Within r2SCAN+rVV10, a gain peak (mostly the symmetric Si-H stretch of SiH3 bonded to Ge) in the infrared difference spectrum (after less before, reacting groups only, field normal to the surface, 20 cm-1 line width) of the step SiH3Cl(g) → SiH3* + Cl* (at neighbouring atoms of two dimers in one row (bare Ge and bare Ge)) on Si(001)-(2×1) surface terminated with hydrogen except at the reaction site (cell covering 2.4 square nanometres) (remark: the product may have lower forms) is found to have a harmonic wavenumber of 2207 cm-1.
Within rev-vdW-DF2, the band of the Si-O stretch of O bonded to Hf and Si (mixed with the Hf-O stretch of O bonded to Hf and Si; motion of the slab's own bonds; one mode per cell) at the reacting site after the step O-HfCl3* + H2S → O-HfCl2(SH)* + HCl (earlier: HfCl4 binds at O-H and loses Cl as HCl) on hydroxylated α-cristobalite SiO₂(101) (single silanols, 4.9 OH/nm²) (cell covering 1.6 square nanometres) (remark: such values missed their lab check in r2SCAN+rVV10; the product may have lower forms) is found to have a harmonic wavenumber of 996 cm-1.